Relaxed structures from a DFT study of these cases:
- an As vacancy with added H near the interface of pseudomorphic In0.5Ga0.5As on InP(001)
- an As vacancy near the interface of pseudomorphic In0.5Ga0.5As on InP(001)

They can include metastable forms and reference structures, such as a clean host or a free molecule. Learned potentials proposed many of the starting structures, and made any amorphous part.

A periodic cell (As55Ga24HIn72P40), relaxed in r2SCAN:
192
Lattice="11.8138 0 0 0 11.8138 0 0 0 35.5036" pbc="T T T"
As 4.365 1.571 0.765
As 10.271 1.571 0.765
As 1.523 4.338 0.765
As 7.43 4.338 0.765
As 4.364 7.478 0.765
As 10.271 7.478 0.766
As 1.524 10.245 0.765
As 7.43 10.245 0.764
In 5.898 0.004 2.204
In 11.805 0.005 2.205
Ga 2.944 2.959 2.24
Ga 8.851 2.96 2.24
In 5.898 5.912 2.206
In 11.805 5.911 2.204
Ga 2.944 8.866 2.24
Ga 8.85 8.867 2.24
As 1.586 1.473 3.69
As 7.494 1.472 3.688
As 4.289 4.461 3.69
As 10.196 4.461 3.69
As 1.587 7.379 3.688
As 7.492 7.382 3.692
As 4.289 10.368 3.689
As 10.195 10.368 3.69
In 5.893 2.97 5.139
In 11.799 2.971 5.143
In 5.89 8.88 5.145
In 11.798 8.876 5.139
Ga 2.939 0.018 5.168
Ga 8.845 0.02 5.169
Ga 2.937 5.925 5.169
Ga 8.845 5.926 5.168
As 4.298 1.503 6.623
As 10.202 1.504 6.626
As 1.566 4.456 6.625
As 7.474 4.454 6.621
As 4.294 7.41 6.626
As 10.204 7.411 6.624
As 1.567 10.359 6.621
As 7.47 10.368 6.626
In 5.887 0.039 8.109
In 11.794 0.027 8.096
Ga 2.936 2.985 8.08
Ga 8.838 2.986 8.085
In 5.886 5.934 8.097
In 11.794 5.938 8.103
Ga 2.926 8.889 8.085
Ga 8.835 8.893 8.078
As 1.572 1.519 9.55
As 7.47 1.54 9.573
As 4.285 4.46 9.559
As 10.187 4.462 9.562
As 1.565 7.43 9.568
As 7.476 7.427 9.552
As 4.284 10.363 9.556
As 10.185 10.369 9.554
Ga 2.929 0.042 11.008
Ga 8.831 0.046 11.01
In 11.797 2.997 11.024
Ga 2.933 5.948 11.019
Ga 8.831 5.954 11.018
In 5.874 8.89 11.032
In 11.765 8.896 11.038
In 5.884 3.022 11.062
As 4.292 1.503 12.487
As 10.192 1.521 12.483
As 1.562 4.491 12.488
As 7.44 4.56 12.528
As 4.291 7.407 12.503
As 10.179 7.409 12.513
As 1.558 10.386 12.475
As 7.47 10.389 12.478
Ga 2.933 3.002 13.92
Ga 8.843 3.059 13.892
Ga 2.921 8.897 13.93
Ga 8.768 8.873 13.946
In 11.81 0.061 13.954
In 11.789 5.949 13.994
In 5.848 11.805 13.97
In 5.892 6.053 14.098
As 7.452 1.587 15.35
As 1.558 1.575 15.412
As 4.291 4.432 15.418
As 10.157 4.483 15.44
As 1.576 7.444 15.43
As 4.267 10.318 15.419
As 10.22 10.294 15.396
As 7.402 7.634 15.6
Ga 9.147 0.319 16.512
Ga 2.955 0.066 16.797
In 11.78 3.022 16.917
Ga 2.942 5.929 16.859
Ga 8.797 6.016 16.867
In 5.875 2.995 16.95
In 0.018 8.894 16.975
In 5.896 9.277 17.266
As 4.433 1.308 18.328
As 7.459 4.544 18.337
As 4.39 7.301 18.29
As 1.614 10.441 18.331
As 10.282 1.363 18.358
As 1.534 4.535 18.353
As 10.213 7.376 18.381
In 6.029 11.271 19.512
H 7.95 10.321 19.558
In 2.997 2.91 19.866
In 8.779 2.894 19.909
In 5.889 5.913 19.921
In 11.761 5.898 19.945
In 2.953 8.769 19.908
In 0.056 11.755 19.941
In 8.912 8.898 20.11
P 7.294 1.249 21.18
P 4.489 10.239 21.329
P 1.502 1.476 21.373
P 10.326 4.337 21.369
P 4.47 4.361 21.37
P 1.466 7.333 21.408
P 7.385 7.345 21.425
P 10.485 10.302 21.504
In 5.948 2.799 22.762
In 2.977 5.837 22.844
In 3.018 11.767 22.79
In 8.852 11.799 22.795
In 0.011 2.91 22.877
In 8.871 5.832 22.862
In 5.907 8.81 22.898
In 0.086 8.798 22.968
P 4.454 1.421 24.313
P 10.331 1.428 24.321
P 7.382 4.322 24.286
P 1.491 4.389 24.338
P 4.433 7.318 24.345
P 10.343 7.32 24.348
P 7.41 10.309 24.321
P 1.566 10.321 24.353
In 2.975 2.901 25.797
In 8.873 2.908 25.81
In 5.926 5.823 25.782
In 0.015 5.86 25.826
In 2.994 8.817 25.84
In 8.869 8.822 25.808
In 0.019 11.773 25.791
In 5.93 11.77 25.804
P 1.486 1.438 27.279
P 7.393 1.438 27.29
P 4.441 4.383 27.284
P 10.344 4.389 27.292
P 1.488 7.348 27.295
P 7.387 7.327 27.266
P 4.462 10.306 27.302
P 10.354 10.302 27.277
In 0.014 2.916 28.764
In 5.918 2.916 28.767
In 2.968 5.869 28.766
In 8.868 5.875 28.765
In 0.009 8.83 28.766
In 5.93 8.813 28.764
In 2.965 11.781 28.765
In 8.876 11.778 28.763
P 4.428 1.458 30.246
P 10.338 1.457 30.243
P 1.488 4.394 30.243
P 7.393 4.397 30.244
P 4.432 7.363 30.243
P 10.334 7.367 30.242
P 1.487 10.304 30.244
P 7.401 10.297 30.241
In 2.959 2.932 31.745
In 8.866 2.931 31.741
In 0.005 5.885 31.7
In 5.913 5.883 31.705
In 2.96 8.838 31.741
In 8.869 8.838 31.747
In 0.006 11.792 31.704
In 5.915 11.787 31.697
P 1.469 1.439 33.204
P 7.376 1.438 33.2
P 4.435 4.439 33.205
P 10.342 4.44 33.202
P 1.469 7.346 33.202
P 7.376 7.346 33.204
P 4.436 10.345 33.201
P 10.344 10.347 33.206
In -0.001 2.944 34.658
In 5.907 2.942 34.657
In 2.953 5.898 34.711
In 8.861 5.897 34.711
In 0.001 8.849 34.659
In 5.906 8.85 34.658
In 2.954 11.804 34.71
In 8.86 11.805 34.71

A periodic cell (As55Ga24HIn72P40, charge +1, net moment 1 μB), relaxed in r2SCAN:
192
Lattice="11.8138 0 0 0 11.8138 0 0 0 35.5036" pbc="T T T"
As 4.371 1.57 0.76
As 10.278 1.571 0.761
As 1.529 4.336 0.761
As 7.436 4.336 0.761
As 4.37 7.477 0.761
As 10.277 7.478 0.76
As 1.529 10.243 0.761
As 7.436 10.243 0.76
In 5.905 0.002 2.195
In 11.812 0.002 2.196
Ga 2.951 2.955 2.232
Ga 8.858 2.956 2.232
In 5.905 5.908 2.196
In 11.812 5.909 2.195
Ga 2.95 8.862 2.232
Ga 8.857 8.863 2.232
As 1.6 1.462 3.68
As 7.507 1.462 3.677
As 4.302 4.452 3.679
As 10.209 4.453 3.679
As 1.599 7.369 3.679
As 7.506 7.37 3.679
As 4.301 10.359 3.678
As 10.208 10.359 3.678
In -0.001 2.961 5.123
In 5.906 2.958 5.123
In 5.904 8.867 5.124
In 11.812 8.866 5.123
Ga 2.953 0.005 5.153
Ga 8.859 0.007 5.152
Ga 2.952 5.913 5.152
Ga 8.859 5.914 5.153
As 4.319 1.485 6.608
As 10.223 1.487 6.607
As 1.587 4.436 6.608
As 7.494 4.435 6.606
As 4.316 7.393 6.607
As 10.223 7.395 6.608
As 1.587 10.341 6.606
As 7.491 10.346 6.606
In 0.002 0.011 8.071
In 5.908 0.01 8.08
Ga 2.956 2.963 8.057
Ga 8.861 2.965 8.059
In 0.001 5.919 8.074
In 5.905 5.914 8.072
Ga 2.95 8.868 8.059
Ga 8.857 8.874 8.056
As 1.598 1.494 9.533
As 7.503 1.5 9.541
As 4.309 4.434 9.538
As 10.217 4.436 9.537
As 1.596 7.399 9.54
As 7.499 7.403 9.53
As 4.306 10.34 9.537
As 10.216 10.345 9.533
Ga 2.954 0.015 10.985
Ga 8.867 0.02 10.982
In 0.011 2.974 10.998
In 5.907 2.971 11.009
Ga 2.954 5.915 10.991
Ga 8.86 5.928 10.977
In 5.893 8.859 11.002
In 11.809 8.874 10.998
As 7.493 10.363 12.444
As 4.316 1.477 12.467
As 10.236 1.486 12.466
As 1.592 4.456 12.476
As 7.482 4.492 12.465
As 4.31 7.372 12.48
As 10.228 7.378 12.464
As 1.594 10.354 12.462
In 0.039 0.033 13.94
Ga 2.958 2.965 13.907
Ga 8.883 3.024 13.856
Ga 2.948 8.859 13.913
Ga 8.823 8.851 13.865
In 5.881 11.785 13.933
In 0.005 5.923 13.962
In 5.895 5.935 13.999
As 7.475 1.568 15.318
As 1.622 1.52 15.424
As 4.306 4.392 15.423
As 10.211 4.433 15.413
As 1.591 7.42 15.421
As 7.493 7.47 15.426
As 4.319 10.287 15.407
As 10.233 10.276 15.363
Ga 9.149 0.291 16.486
Ga 2.947 5.905 16.845
Ga 8.849 5.959 16.824
Ga 2.995 11.804 16.817
In 0.009 2.98 16.896
In 5.923 2.967 16.932
In 0.014 8.878 16.941
In 5.991 8.994 17.02
As 4.503 1.254 18.336
As 10.263 1.369 18.335
As 7.455 4.564 18.32
As 4.382 7.296 18.296
As 1.581 10.442 18.324
As 1.538 4.522 18.356
As 10.167 7.406 18.357
H 7.462 10.364 19.525
In 3.006 2.887 19.871
In 8.83 2.973 19.878
In 5.87 5.903 19.925
In 11.762 5.945 19.929
In 2.956 8.817 19.877
In 0.023 11.78 19.926
In 8.739 8.935 20.025
In 6.015 11.645 20.014
P 1.473 1.485 21.368
P 7.399 1.474 21.379
P 4.434 4.381 21.378
P 10.338 4.397 21.373
P 1.458 7.393 21.383
P 7.329 7.368 21.426
P 4.424 10.256 21.407
P 10.351 10.332 21.407
In 2.941 5.881 22.844
In 8.878 0.012 22.889
In 0.007 2.948 22.88
In 5.898 2.928 22.884
In 8.861 5.88 22.864
In 0.001 8.839 22.901
In 5.883 8.827 22.945
In 2.949 11.804 22.851
P 4.421 1.451 24.339
P 1.477 4.424 24.342
P 7.381 4.411 24.338
P 10.324 7.362 24.343
P 1.481 10.333 24.34
P 7.389 10.336 24.343
P 10.348 1.477 24.356
P 4.398 7.339 24.362
In 2.95 2.939 25.826
In 8.859 2.946 25.837
In 5.901 5.881 25.833
In 11.809 5.894 25.829
In 2.942 8.845 25.837
In 8.855 8.85 25.831
In 0.005 11.803 25.834
In 5.905 11.8 25.832
P 1.476 1.466 27.3
P 7.378 1.465 27.297
P 4.425 4.412 27.301
P 10.335 4.423 27.301
P 1.465 7.371 27.302
P 7.376 7.368 27.292
P 4.426 10.324 27.296
P 10.336 10.327 27.295
In 5.904 2.94 28.784
In 11.811 2.944 28.78
In 2.949 5.895 28.781
In 8.856 5.9 28.783
In 5.903 8.848 28.777
In 11.807 8.851 28.783
In 2.953 11.803 28.784
In 8.858 11.803 28.781
P 10.327 1.476 30.249
P 7.385 4.414 30.25
P 4.42 7.383 30.248
P 1.478 10.321 30.25
P 7.385 10.319 30.247
P 4.421 1.474 30.253
P 1.478 4.413 30.251
P 10.325 7.385 30.253
In 5.903 5.9 31.709
In 11.81 5.901 31.71
In 5.906 11.805 31.711
In 11.811 11.808 31.709
In 2.95 2.946 31.752
In 8.858 2.947 31.751
In 2.95 8.853 31.751
In 8.855 8.855 31.753
P 1.466 1.448 33.204
P 7.374 1.448 33.204
P 4.432 4.449 33.204
P 10.339 4.449 33.204
P 1.466 7.355 33.204
P 7.372 7.355 33.204
P 4.432 10.355 33.204
P 10.339 10.357 33.204
In 5.905 2.951 34.657
In 11.812 2.951 34.657
In 2.951 5.904 34.711
In 8.858 5.905 34.711
In 5.904 8.857 34.658
In 11.811 8.858 34.657
In 2.951 11.811 34.711
In 8.859 11.812 34.712

A periodic cell (As55Ga24HIn72P40, charge +2), relaxed in r2SCAN:
192
Lattice="11.8138 0 0 0 11.8138 0 0 0 35.5036" pbc="T T T"
As 4.375 1.57 0.772
As 10.282 1.57 0.773
As 1.534 4.335 0.773
As 7.44 4.335 0.773
As 4.375 7.476 0.773
As 10.282 7.477 0.773
As 1.533 10.242 0.773
As 7.441 10.242 0.773
In 0.002 0.001 2.206
In 5.909 0.001 2.205
Ga 2.955 2.954 2.242
Ga 8.862 2.954 2.242
In 0.002 5.907 2.205
In 5.909 5.908 2.206
Ga 2.955 8.861 2.242
Ga 8.862 8.861 2.242
As 1.604 1.46 3.688
As 7.511 1.46 3.687
As 4.305 4.45 3.688
As 10.213 4.451 3.687
As 1.604 7.366 3.687
As 7.511 7.368 3.688
As 4.306 10.357 3.687
As 10.212 10.358 3.688
In 0.002 2.957 5.128
In 5.909 2.956 5.127
In 0.002 8.863 5.126
In 5.909 8.865 5.129
Ga 2.957 0.003 5.158
Ga 8.863 0.004 5.159
Ga 2.955 5.909 5.158
Ga 8.863 5.911 5.158
As 4.321 1.484 6.612
As 10.226 1.485 6.614
As 1.59 4.431 6.615
As 7.497 4.432 6.611
As 4.319 7.391 6.612
As 10.228 7.391 6.612
As 1.591 10.337 6.611
As 7.497 10.341 6.616
In 0.005 0.006 8.07
In 5.909 0.009 8.077
Ga 2.956 2.957 8.059
Ga 8.863 2.963 8.059
In 0.002 5.913 8.075
In 5.909 5.912 8.071
Ga 2.955 8.865 8.059
Ga 8.864 8.867 8.059
As 1.6 1.487 9.539
As 7.505 1.496 9.542
As 4.312 4.432 9.538
As 10.218 4.434 9.542
As 1.601 7.394 9.542
As 7.506 7.395 9.536
As 4.309 10.339 9.539
As 10.223 10.34 9.537
Ga 2.953 0.005 10.984
Ga 8.871 0.015 10.976
In 0.006 2.962 10.993
In 5.907 2.968 11.001
Ga 2.954 5.907 10.985
Ga 8.862 5.919 10.982
In 0.002 8.867 10.995
In 5.908 8.867 10.988
As 7.501 10.36 12.449
As 4.316 1.473 12.464
As 10.232 1.477 12.464
As 1.591 4.447 12.471
As 7.504 4.456 12.474
As 4.323 7.378 12.464
As 10.229 7.377 12.468
As 1.581 10.363 12.472
In 5.945 0.041 13.921
Ga 2.957 2.959 13.893
Ga 8.874 2.964 13.892
In 0.004 5.912 13.949
In 5.904 5.91 13.948
Ga 2.937 8.852 13.872
Ga 8.896 8.909 13.866
In 11.809 0.018 13.959
As 1.612 1.511 15.405
As 7.533 1.516 15.389
As 4.303 4.406 15.403
As 10.217 4.41 15.401
As 1.602 7.418 15.401
As 7.573 7.427 15.393
As 10.197 10.336 15.407
As 4.296 10.364 15.355
In 5.682 8.626 16.653
Ga 2.921 5.881 16.823
Ga 8.853 5.873 16.844
Ga 2.926 11.8 16.834
Ga 8.78 11.769 16.841
In 11.78 2.917 16.885
In 5.943 2.972 16.857
In 0.01 8.901 16.861
H 7.763 10.902 17.739
As 10.236 1.333 18.299
As 4.397 1.373 18.275
As 1.518 4.495 18.314
As 7.455 4.516 18.334
As 10.293 7.292 18.288
As 1.538 10.436 18.33
As 4.332 7.245 18.372
In -0.001 0.023 19.912
In 2.952 2.948 19.887
In 8.895 2.943 19.863
In 0.017 5.884 19.948
In 5.911 5.86 19.942
In 2.914 8.856 19.891
In 5.683 0.198 20.167
In 9.094 8.591 20.162
P 1.473 1.488 21.385
P 7.424 1.494 21.401
P 4.434 4.388 21.396
P 10.344 4.396 21.39
P 1.468 7.393 21.4
P 7.33 7.367 21.439
P 4.423 10.258 21.421
P 10.36 10.347 21.413
In 2.928 -0.001 22.891
In 0.009 2.947 22.904
In 5.899 2.948 22.923
In 2.952 5.89 22.875
In 8.873 5.859 22.904
In 0.016 8.839 22.933
In 8.853 11.794 22.923
In 5.911 8.856 22.975
P 4.424 1.453 24.355
P 10.341 1.465 24.355
P 1.482 4.426 24.355
P 7.385 4.413 24.37
P 4.416 7.355 24.366
P 10.329 7.364 24.358
P 1.481 10.333 24.369
P 7.391 10.335 24.393
In 2.952 2.945 25.85
In 8.869 2.935 25.863
In 0.004 5.893 25.852
In 5.904 5.893 25.862
In 2.954 8.845 25.864
In 8.869 8.84 25.872
In 5.898 11.812 25.871
In 11.812 11.81 25.861
P 1.478 1.469 27.312
P 7.383 1.468 27.319
P 4.429 4.417 27.315
P 10.341 4.422 27.313
P 1.472 7.372 27.315
P 7.381 7.368 27.317
P 4.428 10.327 27.318
P 10.342 10.328 27.317
In 0.003 2.946 28.803
In 5.908 2.947 28.808
In 2.953 5.897 28.805
In 8.863 5.895 28.808
In 0.003 8.852 28.808
In 5.908 8.851 28.806
In 2.952 11.807 28.808
In 8.862 11.804 28.808
P 4.425 1.478 30.266
P 10.333 1.479 30.264
P 1.483 4.415 30.266
P 7.39 4.415 30.268
P 4.424 7.383 30.265
P 10.332 7.385 30.266
P 1.483 10.322 30.268
P 7.389 10.32 30.266
In 0.002 5.901 31.73
In 5.908 5.902 31.73
In 0.001 11.809 31.73
In 5.908 11.808 31.73
In 2.955 2.948 31.772
In 8.863 2.947 31.772
In 2.955 8.854 31.773
In 8.862 8.854 31.773
P 1.471 1.449 33.218
P 7.378 1.448 33.218
P 4.437 4.45 33.218
P 10.344 4.45 33.218
P 1.472 7.355 33.218
P 7.378 7.355 33.218
P 4.437 10.356 33.218
P 10.344 10.357 33.218
In 0.002 2.951 34.672
In 5.909 2.951 34.672
In 2.955 5.904 34.727
In 8.862 5.904 34.727
In 0.002 8.858 34.672
In 5.909 8.858 34.673
In 2.955 11.811 34.727
In 8.862 11.811 34.727

A periodic cell (As55Ga24HIn72P40), relaxed in r2SCAN:
192
Lattice="11.8138 0 0 0 11.8138 0 0 0 35.5036" pbc="T T T"
As 4.371 1.57 0.769
As 10.278 1.571 0.769
As 1.53 4.336 0.77
As 7.436 4.337 0.769
As 4.371 7.476 0.77
As 10.277 7.477 0.769
As 1.53 10.243 0.77
As 7.437 10.244 0.769
In 0.006 0.009 2.209
In 5.912 0.008 2.208
Ga 2.957 2.96 2.244
Ga 8.864 2.962 2.243
In 0.004 5.915 2.208
In 5.912 5.916 2.211
Ga 2.957 8.867 2.245
Ga 8.864 8.869 2.244
As 1.607 1.47 3.696
As 7.514 1.471 3.691
As 4.309 4.458 3.692
As 10.216 4.46 3.694
As 1.606 7.376 3.693
As 7.514 7.379 3.696
As 4.311 10.365 3.694
As 10.217 10.367 3.692
In 0.011 2.973 5.147
In 5.919 2.971 5.143
In 0.011 8.879 5.143
Ga 2.966 0.016 5.174
Ga 8.873 0.021 5.169
Ga 2.963 5.923 5.171
Ga 8.872 5.926 5.174
In 5.92 8.882 5.151
As 4.334 1.498 6.628
As 10.236 1.5 6.628
As 1.601 4.451 6.63
As 7.506 4.451 6.626
As 4.328 7.404 6.626
As 10.238 7.409 6.628
As 1.6 10.354 6.626
As 7.512 10.366 6.629
In 0.019 0.027 8.1
In 5.931 0.035 8.111
Ga 2.974 2.979 8.085
Ga 8.877 2.985 8.086
In 0.02 5.94 8.104
In 5.922 5.934 8.101
Ga 2.97 8.884 8.086
Ga 8.883 8.897 8.086
As 7.515 7.435 9.548
As 1.619 1.51 9.556
As 7.522 1.529 9.574
As 4.328 4.452 9.565
As 10.233 4.459 9.559
As 1.616 7.421 9.571
As 4.335 10.354 9.555
As 10.247 10.361 9.571
Ga 2.987 0.029 11.01
Ga 8.893 0.046 11.02
In 0.029 2.992 11.023
Ga 2.974 5.934 11.028
Ga 8.879 5.967 10.998
In 5.923 8.889 11.044
In 5.93 3.005 11.058
In 0.036 8.9 11.058
As 4.336 1.493 12.493
As 10.263 1.515 12.49
As 1.609 4.476 12.501
As 7.51 4.547 12.491
As 4.341 7.394 12.516
As 10.245 7.402 12.495
As 1.654 10.383 12.509
As 7.519 10.391 12.479
Ga 2.978 2.985 13.939
Ga 8.899 3.059 13.883
Ga 8.905 8.93 13.916
In 0.066 0.056 13.974
In 5.956 0.057 13.979
In 0.026 5.947 13.997
Ga 2.994 8.876 13.975
In 5.92 5.963 14.053
As 7.549 1.629 15.326
As 1.651 1.539 15.45
As 10.235 4.457 15.438
As 10.275 10.361 15.37
As 4.325 4.408 15.458
As 1.603 7.449 15.46
As 7.562 7.505 15.473
As 4.379 10.357 15.461
Ga 8.857 0.068 16.691
Ga 3 0.024 16.892
In 5.931 2.924 16.939
In 11.808 2.957 16.926
Ga 2.929 5.895 16.865
Ga 8.885 5.952 16.896
In 5.875 8.823 16.991
In 11.774 8.89 16.95
H 7.779 11.018 17.433
As 10.246 1.351 18.281
As 7.453 4.534 18.339
As 1.551 10.441 18.34
As 4.552 1.206 18.394
As 1.532 4.516 18.373
As 4.338 7.253 18.399
As 10.116 7.452 18.415
In 8.412 9.076 19.847
In 6.169 11.333 19.839
In 3.006 2.844 19.87
In 8.835 2.895 19.872
In 11.719 5.944 19.927
In 2.913 8.85 19.934
In 11.755 11.78 19.919
In 5.901 5.859 19.982
P 7.346 1.36 21.293
P 10.233 10.271 21.315
P 1.444 1.456 21.36
P 4.411 4.347 21.388
P 10.31 4.371 21.368
P 1.424 7.371 21.392
P 7.332 7.36 21.443
P 4.42 10.267 21.416
In 5.89 2.84 22.826
In 2.919 5.86 22.842
In 11.726 8.832 22.842
In 2.922 11.778 22.838
In 8.852 11.795 22.839
In 11.8 2.926 22.864
In 8.837 5.853 22.855
In 5.845 8.794 22.933
P 4.398 1.422 24.335
P 10.319 1.446 24.333
P 1.454 4.399 24.342
P 7.351 4.354 24.308
P 10.296 7.34 24.34
P 1.425 10.302 24.309
P 7.366 10.313 24.331
P 4.37 7.312 24.371
In 2.936 2.918 25.813
In 8.837 2.917 25.813
In 5.886 5.839 25.806
In 11.789 5.879 25.817
In 2.899 8.829 25.81
In 8.827 8.833 25.816
In 5.888 11.772 25.816
In 11.791 11.781 25.811
P 1.454 1.444 27.289
P 7.359 1.443 27.294
P 4.409 4.39 27.301
P 10.313 4.4 27.29
P 7.354 7.339 27.28
P 1.443 7.353 27.302
P 4.397 10.302 27.283
P 10.314 10.308 27.291
In 5.892 2.922 28.776
In 11.796 2.928 28.766
In 2.936 5.882 28.772
In 8.841 5.883 28.77
In 5.882 8.827 28.757
In 11.789 8.839 28.776
In 2.936 11.788 28.771
In 8.842 11.787 28.773
P 10.315 1.463 30.247
P 1.464 4.399 30.247
P 7.373 4.4 30.25
P 4.407 7.369 30.249
P 1.464 10.308 30.25
P 7.366 10.3 30.241
P 4.407 1.458 30.252
P 10.31 7.369 30.251
In 2.942 2.938 31.747
In 8.851 2.938 31.748
In 5.896 5.892 31.707
In 11.803 5.892 31.706
In 2.942 8.846 31.748
In 8.844 8.846 31.747
In 5.897 11.794 31.706
In 11.803 11.8 31.708
P 1.46 1.442 33.209
P 7.367 1.44 33.206
P 4.425 4.441 33.207
P 10.333 4.442 33.208
P 1.46 7.348 33.208
P 7.365 7.348 33.209
P 4.426 10.347 33.209
P 10.331 10.349 33.206
In 5.904 2.949 34.661
In 11.811 2.95 34.663
In 2.95 5.903 34.715
In 8.857 5.904 34.715
In 5.903 8.856 34.664
In 11.81 8.857 34.662
In 2.951 11.81 34.715
In 8.858 11.81 34.715

A periodic cell (As55Ga24HIn72P40), relaxed in r2SCAN:
192
Lattice="11.8138 0 0 0 11.8138 0 0 0 35.5036" pbc="T T T"
As 4.37 1.567 0.767
As 10.278 1.568 0.767
As 1.529 4.334 0.768
As 7.436 4.335 0.767
As 4.37 7.474 0.768
As 10.277 7.475 0.767
As 1.529 10.241 0.768
As 7.436 10.241 0.767
In 0.005 0.006 2.206
In 5.91 0.004 2.205
Ga 2.956 2.957 2.241
Ga 8.863 2.959 2.241
In 0.003 5.911 2.205
In 5.911 5.912 2.207
Ga 2.956 8.864 2.242
Ga 8.863 8.865 2.241
As 1.606 1.466 3.693
As 7.513 1.467 3.688
As 4.308 4.454 3.689
As 10.215 4.456 3.691
As 1.605 7.372 3.69
As 7.512 7.375 3.693
As 4.309 10.361 3.69
As 10.215 10.363 3.688
In 0.009 2.968 5.143
In 5.916 2.966 5.14
In 0.009 8.874 5.139
In 5.917 8.876 5.145
Ga 2.964 0.011 5.17
Ga 8.87 0.016 5.165
Ga 2.961 5.918 5.167
Ga 8.869 5.922 5.17
As 4.331 1.492 6.624
As 10.233 1.494 6.624
As 1.598 4.445 6.625
As 7.503 4.445 6.622
As 4.326 7.399 6.621
As 10.235 7.404 6.624
As 1.598 10.349 6.622
As 7.508 10.36 6.623
In 0.017 0.022 8.095
In 5.928 0.027 8.105
Ga 2.97 2.973 8.08
Ga 8.874 2.979 8.081
In 0.016 5.933 8.099
In 5.919 5.927 8.096
Ga 2.966 8.878 8.081
Ga 8.877 8.891 8.08
As 7.511 7.428 9.544
As 1.615 1.504 9.552
As 7.519 1.521 9.567
As 4.324 4.446 9.559
As 10.23 4.452 9.554
As 1.613 7.413 9.565
As 4.331 10.347 9.55
As 10.242 10.356 9.563
Ga 2.983 0.023 11.004
Ga 8.891 0.042 11.015
In 0.025 2.985 11.02
In 5.924 2.994 11.048
Ga 2.968 5.926 11.023
Ga 8.876 5.958 10.992
In 0.027 8.892 11.046
In 5.916 8.88 11.038
As 4.33 1.487 12.488
As 10.259 1.508 12.489
As 1.605 4.468 12.498
As 7.508 4.531 12.48
As 4.334 7.385 12.51
As 10.243 7.392 12.488
As 1.639 10.378 12.496
As 7.515 10.384 12.47
Ga 2.973 2.978 13.938
Ga 8.895 3.051 13.884
Ga 8.906 8.925 13.902
In 0.063 0.05 13.974
In 5.957 0.055 13.969
In 0.022 5.938 13.995
In 5.914 5.941 14.036
Ga 2.973 8.868 13.956
As 7.545 1.621 15.327
As 10.23 4.451 15.439
As 7.569 7.48 15.447
As 4.351 10.364 15.43
As 10.271 10.351 15.365
As 1.647 1.532 15.452
As 4.321 4.399 15.458
As 1.597 7.442 15.458
Ga 8.844 0.048 16.689
Ga 2.997 0.022 16.901
In 5.924 2.912 16.942
In 11.798 2.945 16.929
Ga 2.918 5.882 16.865
Ga 8.885 5.946 16.906
In 5.799 8.746 16.88
In 11.766 8.881 16.951
H 7.759 10.993 17.418
As 10.234 1.337 18.282
As 7.45 4.526 18.338
As 1.545 10.437 18.337
As 4.564 1.187 18.404
As 1.523 4.506 18.375
As 4.328 7.242 18.403
As 10.1 7.462 18.423
In 3.014 2.838 19.868
In 8.836 2.892 19.877
In 11.715 5.951 19.924
In 2.915 8.86 19.936
In 8.407 9.115 19.868
In 6.207 11.326 19.863
In 11.756 11.78 19.923
In 5.913 5.86 19.984
P 7.349 1.374 21.311
P 10.247 10.275 21.331
P 1.448 1.457 21.36
P 4.414 4.35 21.385
P 10.313 4.373 21.367
P 1.428 7.373 21.39
P 7.339 7.365 21.441
P 4.424 10.272 21.417
In 5.892 2.851 22.835
In 2.921 5.861 22.84
In 11.737 8.833 22.85
In 2.924 11.78 22.84
In 8.859 11.801 22.847
In 11.803 2.929 22.863
In 8.839 5.856 22.855
In 5.845 8.793 22.932
P 4.4 1.425 24.337
P 10.325 1.451 24.339
P 1.456 4.401 24.341
P 7.355 4.362 24.314
P 10.3 7.34 24.341
P 1.432 10.304 24.315
P 7.367 10.313 24.33
P 4.371 7.312 24.372
In 2.938 2.92 25.814
In 8.84 2.92 25.817
In 5.887 5.843 25.81
In 11.791 5.88 25.817
In 2.904 8.83 25.814
In 8.829 8.834 25.814
In 5.89 11.773 25.814
In 11.794 11.782 25.814
P 1.457 1.446 27.292
P 7.361 1.443 27.294
P 4.41 4.391 27.302
P 10.316 4.402 27.292
P 7.356 7.342 27.282
P 1.445 7.353 27.303
P 4.401 10.303 27.285
P 10.316 10.308 27.291
In 5.893 2.922 28.776
In 11.798 2.929 28.768
In 2.938 5.882 28.773
In 8.843 5.884 28.771
In 5.885 8.829 28.759
In 11.79 8.839 28.776
In 2.939 11.788 28.771
In 8.843 11.787 28.773
P 10.315 1.463 30.247
P 1.465 4.399 30.249
P 7.374 4.4 30.249
P 4.408 7.369 30.249
P 1.466 10.308 30.249
P 7.368 10.301 30.242
P 4.408 1.459 30.252
P 10.311 7.37 30.252
In 2.943 2.937 31.747
In 8.851 2.938 31.747
In 5.897 5.891 31.706
In 11.803 5.891 31.706
In 2.942 8.845 31.747
In 8.845 8.845 31.747
In 5.898 11.793 31.706
In 11.803 11.799 31.706
P 1.46 1.44 33.208
P 7.368 1.439 33.206
P 4.426 4.44 33.206
P 10.333 4.441 33.207
P 1.46 7.347 33.207
P 7.365 7.347 33.208
P 4.426 10.346 33.208
P 10.331 10.348 33.205
In 5.904 2.947 34.66
In 11.81 2.948 34.661
In 2.95 5.901 34.713
In 8.857 5.901 34.713
In 5.902 8.854 34.662
In 11.809 8.855 34.66
In 2.95 11.807 34.713
In 8.857 11.808 34.714
